Computed values

amorphous indium gallium zinc oxide with an atomic ratio of In:Ga:Zn = 1:3:2, O vacancy (charge +1; the missing O was bonded to 3 Ga; nearest metals Ga at 1.9 Å, Ga at 1.9 Å, Ga at 2.1 Å, Ga at 3.5 Å and Ga at 3.6 Å) by r²SCAN (remark: not checked against measurements; a learned potential made the glass; this form is never the stable one in HSE06) -> overall ESR hyperfine broadening from In, Ga and H nuclei (standard deviation σ) 117.8 mT, square root of the second central moment of the full EPR spectrum due to In, Ga and H hyperfine interactions without the nucleus contributing most 9.7 mT, participation ratio P of the spin distribution (~170-atom cell, whole cell = 1) 0.024
a-InGaZnO$_4$ (low density, 5.24 g/cc), O vacancy (charge +1; the missing O was bonded to 1 Ga and 3 Zn; nearest metals Ga at 1.8 Å, Zn at 2.5 Å, Zn at 2.5 Å, Zn at 2.7 Å and Zn at 3.7 Å) by r²SCAN (remark: not checked against measurements; a learned potential made the glass; this form is never the stable one in HSE06) -> overall ESR hyperfine broadening from In, Ga and H nuclei (standard deviation σ) 104.1 mT, square root of the second central moment of the full EPR spectrum due to In, Ga and H hyperfine interactions without the nucleus contributing most 10.8 mT, participation ratio P of the spin distribution (~170-atom cell, whole cell = 1) 0.026
amorphous oxide of Ga and Zn in the atomic ratio 1:2, O vacancy (charge +1; the missing O was bonded to 2 Ga and 1 Zn; nearest metals Ga at 1.7 Å, Ga at 1.7 Å, Zn at 2.2 Å, Zn at 2.7 Å and Zn at 3.6 Å) by LAK on r2SCAN geometries (remark: not checked against measurements; a learned potential made the glass; this form is never the stable one in HSE06) -> overall ESR hyperfine broadening from In, Ga and H nuclei (standard deviation σ) 36.5 mT, square root of the second central moment of the full EPR spectrum due to In, Ga and H hyperfine interactions without the nucleus contributing most 13.8 mT, participation ratio P of the spin distribution (~160-atom cell, whole cell = 1) 0.068
amorphous indium gallium zinc oxide with an atomic ratio of In:Ga:Zn = 2:1:3, O vacancy (charge +1; the missing O was bonded to 2 In, 1 Ga and 1 Zn; nearest metals Ga at 1.8 Å, In at 2.3 Å, In at 2.4 Å, Zn at 2.5 Å and Ga at 3.2 Å) by HSE06 on r2SCAN geometries (remark: not checked against measurements; a learned potential made the glass; it may ionize in a larger cell; this form is never the stable one in HSE06) -> overall ESR hyperfine broadening from In, Ga and H nuclei (standard deviation σ) 76.0 mT, square root of the second central moment of the full EPR spectrum due to In, Ga and H hyperfine interactions without the nucleus contributing most 62.3 mT, participation ratio P of the spin distribution (~160-atom cell, whole cell = 1) 0.083
amorphous oxide of In and Zn in the atomic ratio 1:2, O vacancy (charge +1; the missing O was bonded to 3 In and 2 Zn; nearest metals Zn at 1.8 Å, In at 2.2 Å, In at 2.4 Å, Zn at 2.5 Å and In at 2.7 Å) by r²SCAN (remark: not checked against measurements; a learned potential made the glass; it may ionize in a larger cell; this form is never the stable one in HSE06) -> overall ESR hyperfine broadening from In, Ga and H nuclei (standard deviation σ) 105.2 mT, square root of the second central moment of the full EPR spectrum due to In, Ga and H hyperfine interactions without the nucleus contributing most 14.2 mT, participation ratio P of the spin distribution (~160-atom cell, whole cell = 1) 0.099
amorphous In-Ga-Zn oxide (In:Ga:Zn = 1:3:6), O vacancy (charge +1; the missing O was bonded to 2 Ga and 1 Zn; nearest metals Ga at 1.1 Å, Ga at 2.1 Å, Zn at 2.4 Å, Zn at 3.1 Å and Zn at 3.6 Å) by LAK on r2SCAN geometries (remark: not checked against measurements; a learned potential made the glass; this form is never the stable one in HSE06) -> overall ESR hyperfine broadening from In, Ga and H nuclei (standard deviation σ) 46.9 mT, square root of the second central moment of the full EPR spectrum due to In, Ga and H hyperfine interactions without the nucleus contributing most 28.4 mT, participation ratio P of the spin distribution (~150-atom cell, whole cell = 1) 0.053
amorphous Ga-Zn oxide (Ga:Zn = 2:1), O vacancy (charge +1; the missing O was bonded to 2 Ga and 2 Zn; nearest metals Ga at 1.8 Å, Ga at 2.0 Å, Zn at 2.5 Å, Zn at 2.5 Å and Zn at 2.8 Å) by HSE06 on r2SCAN geometries (remark: not checked against measurements; a learned potential made the glass; this form is never the stable one in HSE06) -> overall ESR hyperfine broadening from In, Ga and H nuclei (standard deviation σ) 55.4 mT, square root of the second central moment of the full EPR spectrum due to In, Ga and H hyperfine interactions without the nucleus contributing most 31.5 mT, participation ratio P of the spin distribution (~170-atom cell, whole cell = 1) 0.051
amorphous indium gallium zinc oxide with an atomic ratio of In:Ga:Zn = 1:1:2, O vacancy (charge +1; the missing O was bonded to 2 In and 2 Zn; nearest metals In at 2.0 Å, Zn at 2.0 Å, In at 2.5 Å, Zn at 2.6 Å and Zn at 3.5 Å) by r²SCAN (remark: not checked against measurements; a learned potential made the glass; this form is never the stable one in HSE06) -> overall ESR hyperfine broadening from In, Ga and H nuclei (standard deviation σ) 476.6 mT, square root of the second central moment of the full EPR spectrum due to In, Ga and H hyperfine interactions without the nucleus contributing most 6.8 mT, participation ratio P of the spin distribution (~160-atom cell, whole cell = 1) 0.035